Calculated properties

formula, symmetry, functional, density of states at the Fermi level with spin-orbit coupling [per eV per atom]
AuPdTe₄, P2/m, r2SCAN+rVV10, 0.50
Tl₂Te₂Se₃, C2/m, r2SCAN+rVV10, 0.30